Calculated properties

formula	symmetry	case	theory	DOS within ~0.4 eV of E_F [states/eV per atom]
HfSnTe4	#164	at 4 GPa	r2SCAN+D3(BJ)	0.308